DFT results

Task: estimate the r2SCAN+rVV10 result for the etch step (*Ge)(*Si)(*SiH)GeH + H(g) → (*Ge)(*Si)GeH2 + *SiH• (H• breaking the Ge-Si dimer bond, from the Ge side) on Si0.5Ge0.5(100)-(2×1), with one H on each dimer atom (at a site with one Ge that starts bonded to H at 1.54, Si at 2.40, Si at 2.46 and Ge at 2.44 Å, whose 2.46 Å bond breaks, 1.22 nm² cell) (remark: its k-points omit Γ, so the gap may be too wide; one random arrangement of the alloy).
Answer: pre-reaction highest occupied energy level of the slab with respect to vacuum -5.06 eV and position of the slab's lowest empty level prior to reaction, with the vacuum level set to zero -3.38 eV

Task: estimate the r2SCAN with semicore states result for an O atom (bonded to 4 In at 2.02 to 2.33 Å) in amorphous In2O3 (defect-free, quenched sample 5) (remark: such values missed their lab check; a learned potential made the glass; the sign means little, as η is near 1).
Answer: ¹⁷O C_Q -1.83 MHz

Q: What does HSE06 ΔSCF give for a Si atom (bonded to 3 O at 1.63 to 1.67 Å and 1 Si at 2.48 Å; 1.3 Å from the defect's centre; 5.3 Å into the amorphous SiO2 from the other interface) at an O vacancy (charge 0; 5.1 Å into the amorphous SiO2 from the interface) in a stack of SiO2 on Si3N4 (remark: atoms' shifts narrowly missed their lab check; one small model of the interface; the frozen core made Si's shifts 12% too large in test molecules)?
A: The Si 2p binding energy shift with respect to the same atom without the defect is -0.58 eV.

Task: estimate the PBE0-D3(BJ)/SMD//B3LYP-D4 result for HF₂⁻ attack on a Ge(OH)-OGeOH cluster representing GeO with Ge–O bond rupture in aqueous medium (3 further explicit waters, etchant at 1 mol/L, associative path) (remark: this method missed its lab check; no saddle was found, so a constrained structure stands in for it; in ωB97M-V/SMD it lies below a neighboring minimum, so is no barrier from that side).
Answer: ΔG_TS1 referenced to the separate reactants (Ge–F bond making and H transfer, T = 25 °C) 25.3 kJ mol⁻¹

Task: estimate the r2SCAN ΔSCF on r2SCAN+rVV10 geometries result for a Hf atom (in C12H33HfN4, which has no bond to the surface; bonded to 4 N) of reacted Hf(NEtMe)4 (turned into C12H33HfN4 (with H from the slab, with no bond to the surface)) on Ru(0001) slab with H adatoms in threefold fcc sites at full monolayer coverage (coverage 0.63 per nm²) (remark: its lab check passed, but had no case like this; its calibration, in a metal, may not carry over; other products may be lower; a charge-transfer final state, so the main line may lie higher; less sure for a transition metal in a compound).
Answer: Hf 4f7/2 binding energy (referenced to the Fermi level, calibrated to one measured line) 16.25 eV

Q: What does r2SCAN molecular dynamics give for the recoil ejection of F from the surface of HF-modified a-InGaZnO₄ (1.7 HF per nm² added to the bare surface) (kick along the outward normal to the F atom, which has 1 F-Ga bond to the surface and lies 0.36 Å below the highest atom, 1.16 nm² cell at 0 K, one trajectory after a recoil of 6.48 eV) (remark: a learned potential made the glass)?
A: The displacement of F along the outward surface normal after 6.85 fs is 0.54 angstrom, the displacement of F along the outward surface normal after 14.69 fs is 1.07 angstrom, the displacement of F along the outward surface normal after 23.61 fs is 1.57 angstrom, the displacement of F along the outward surface normal after 34.11 fs is 2.06 angstrom, the displacement of F along the outward surface normal after 46.11 fs is 2.55 angstrom and the displacement of F along the outward surface normal after 59.61 fs is 3.04 angstrom.

Task: estimate the DD-PBE0 on HSE06 geometries result for In_{P} in InP (charge +2, spin 1, about C3v symmetry, nucleus: In with 4 P at 2.55 to 2.59 Å, 6.3 Å from the atom with the most spin, mean of 3 alike) (remark: the ground state is unsure; the isotropic part lacks core polarization).
Answer: isotropic part of the ¹¹⁵In hyperfine interaction 21.6 MHz and axial hyperfine parameter b for indium-115 (with A∥ = a + 2b) 3.06 MHz

Task: estimate the LAK on r2SCAN geometries result for an O atom (bonded to 3 In and 1 Zn; 2.82 Å from the defect) at an O vacancy (charge +2; the missing O was bonded to 3 In and 1 Zn; nearest metals In at 2.0 Å, Zn at 2.4 Å, In at 2.5 Å, In at 2.6 Å and Zn at 3.2 Å) in a-InZnO (In:Zn = 2:1) (remark: such values missed their lab check; a learned potential made the glass).
Answer: ¹⁷O C_Q -1.64 MHz

Task: estimate the optB88-vdW//rev-vdW-DF2 result for the reaction Ru(acac)2(CO)2* → Ru(CH3C(O)CC(CH3)O)(acac)(CO)2* + H* on Al-terminated RuAl(100) precovered with 1.9 CH3CH(CH2)CH3 per nm² (1.61 nm² cell, acac: acetylacetonate) (remark: the same calculation in rev-vdW-DF2 missed its lab check on clean surfaces' barriers; any barrier to entering the layer is left out).
Answer: energy of the activated complex relative to the reactant in the gas phase -3.63 eV

Task: estimate the PW6B95-D3(BJ)//ωB97X-D3(BJ) result for the reaction of SnClF with HF to form SnF₂ and HCl in the gas phase.
Answer: Δ_rH(298 K) 20.2 kJ mol⁻¹

Task: estimate the detailed balance with unit sticking on rev-vdW-DF2 result for Al(CH3CH(CH2)CH3)2(Me-amd) adsorbed on Al-terminated NiAl(100) (Me-amd: N,N'-dimethylacetamidinate) (remark: this method missed its lab check on binding energies; some starts fell apart, so it may be short-lived).
Answer: desorption rate constant at 200 °C, log10(k/s⁻¹) -10.3, desorption rate constant at 300 °C, log10(k/s⁻¹) -4.6 and desorption rate constant at 400 °C, log10(k/s⁻¹) -0.7

Task: estimate the HSE06 hybrid DFT result for interstitial W in α-Al2O3 (R-3c) (net spin 1 μB at charge +5 and 0 μB at charge +4) (remark: one charge is never the lowest (negative U); the same atoms are lower as another defect; it has rearranged away from the named sites; an unsure charge correction).
Answer: (5+/4+) defect level above the top of the valence band 2.73 eV and (5+/4+) defect level below the bottom of the conduction band 5.38 eV

Q: What does HSE06 hybrid DFT give for the H-decorated V_O near the interface between the (001) face of monoclinic HfO₂ and amorphous SiO₂ (1.5 Å into the monoclinic HfO2 from interface 1) (remark: one site in one model; the defect moves or rebonds away from this site; not checked against measurements)?
A: The binding energy E_b referenced to an isolated H atom, positive for a bound state, with the defect charge unchanged at +1 is 3.04 eV.

Task: estimate the harmonic transition-state theory on rev-vdW-DF2 result for the surface step Zr(CH₃)F₃* + H* → ZrF₃* + CH₄* on the Al-terminated (110) surface of D0_23 ZrAl₃ (remark: this method missed its lab check on barriers; the saddle is only one stage's, and another may be higher; DFT didn't follow the whole path).
Answer: log10 of the forward rate constant in site⁻¹ s⁻¹ at 200 °C and unit coverages 3.8, log10 of the forward rate constant in site⁻¹ s⁻¹ at 300 °C and unit coverages 5.5, log10 of the forward rate constant in site⁻¹ s⁻¹ at 400 °C and unit coverages 6.8 and base-10 logarithm of the per-site reverse rate constant in s⁻¹ at 300 °C and unit coverages 7.1

Q: What does HSE06 on r2SCAN+rVV10 geometries give for ZrO₂, tetragonal, S.G. P42/nmc, cation sites 6.25% Si and 6.25% Ti (stress-free, one quasi-random Zr28Si2Ti2O64 cell) (remark: not checked against measurements)?
A: The calculated bandgap (counting any defect levels) is 4.58 eV.

Q: What does r2SCAN+rVV10 give for Si(111)-(2×2) with adatoms and rest atoms, originally bare, with an adsorbed HCl density of 0.7 nm⁻² (1.53 nm² cell) (remark: a rebuilt layer, which a real surface needn't reach; from a provisional projection)?
A: The initial mean ICOHP of intact Si–Si backbonds, surface Si later bonded to 1 added Cl is -5.01 eV and the mean ICOHP of remaining silicon–silicon back bonds after the modification at surface Si attached to 1 added Cl is -5.42 eV.

Task: estimate the HSE06 hybrid DFT result for In on Ga's site next to Mn on Ga's site in wurtzite GaN (P63mc) (charge 0, spin 2, about Cs symmetry, nucleus: Mn with 4 N at 1.92 to 2.03 Å, part of the defect and with the most spin) (remark: transition-metal guests' couplings missed their lab check; the orbital term is left out, and may be large).
Answer: isotropic ⁵⁵Mn HFC a_iso -97.4 MHz and uniaxial hyperfine parameter b of manganese-55 (defined by A∥ = a + 2b) 21.2 MHz

Q: What does r2SCAN meta-GGA give for interstitial O near the interface of Hf0.5Zr0.5O2/SiO2 on Si(001) (3.3 Å into the amorphous Hf0.5Zr0.5O2 from interface 3, the second interface of SiO2 with Hf0.5Zr0.5O2, bonded to 1 Hf + 2 Zr at charge -2, Fermi level at the VBM of Si, against O2 molecules) (remark: one site in one model; includes a wider rearrangement of the stack; the defect moves or rebonds away from this site; not converged with the cell's size; not checked against measurements)?
A: The formation energy of the defect with charge q = -2 is -3.02 eV.

Task: estimate the r2SCAN+rVV10//rev-vdW-DF2 result for the reaction AlH2(Cp)* → AlH(Cp)* + H* on Al-terminated Ni2Al3(10-11) (remark: this method puts whole depositions too far uphill; an adsorbate's ring lies on the surface, and has nearly left its metal).
Answer: reaction energy for separately adsorbed reactants and products 0.08 eV

Task: estimate the r2SCAN with semicore states result for a Ga atom (bonded to 5 O at 1.87 to 2.10 Å) in a-InGaO (In:Ga = 1:2) (defect-free, quenched sample 7) (remark: such values missed their lab check; a learned potential made the glass).
Answer: ⁷¹Ga C_Q -22.2 MHz

Task: estimate the r2SCAN meta-GGA result for interstitial O in Pt2Al3 (P-3m1) (having pushed one Pt off its site).
Answer: relaxation volume in a 180-site supercell 1.5 Å^3, separation between the defect atom and its nearest Al neighbour 1.86 angstrom and Bader net charge of the oxygen atom forming the defect -1.83 e

Task: estimate the HSE06 hybrid DFT result for the Al_{Hf}–C_{O} pair in ordered Hf₀.₅Zr₀.₅O₂ (Pc) (polar orthorhombic phase, Hf and Zr in alternate (001) planes, charge 0, spin 1/2, on the O site with 2 Hf and 1 Zr at a mean 2.11 Å, about C1 symmetry, nucleus: Zr with 7 O at 2.09 to 2.26 Å, 3.15 Å from the atom with the most spin) (remark: the isotropic part is numerically unsure by about 3 MHz; the isotropic part lacks core polarization).
Answer: smallest-magnitude principal value of the ⁹¹Zr hyperfine tensor -11.4 MHz, ⁹¹Zr principal hyperfine coupling constant of intermediate magnitude -11.7 MHz and zirconium-91 principal hyperfine coupling (largest in magnitude) -16.1 MHz

Task: estimate the rev-vdW-DF2 result for the reaction IrCl(CO)3* → IrCl(CO)2* + CO* on Al/Ir-terminated IrAl(110) precovered with 2.0 CH3CH(CH2)CH3 per nm² (1.02 nm² cell) (remark: further bonds break past the saddle).
Answer: transition-state Ir–C bond length for the bond being broken 2.55 angstrom, ν‡ (magnitude of the imaginary frequency, fixed slab) 100 cm^-1, total net Bader charge of the adsorbed species in the TS geometry -1.44 e and zero-point energy correction to the forward activation energy -0.02 eV

Task: estimate the r2SCAN+rVV10//rev-vdW-DF2 result for the dissociation of N(CH₃)₂* into CH₃NCH₂* and H* on the Al-terminated θ-CuAl₂(001) surface precovered with 13.7 O atoms/nm² (1.46 nm² cell) (remark: the same calculation in rev-vdW-DF2 missed its lab check on clean surfaces' barriers; the layer has a lower arrangement that the search missed; the barrier may be too high, as the path starts above the reactants' lowest state; the surface itself rearranges; counts from the reactant's rearranged layer; the top may be too high, as its layer is in a higher form than the reactant's; may include a further rebuilding of the surface).
Answer: change in transition-state energy from the clean surface, with both energies relative to the gas -0.09 eV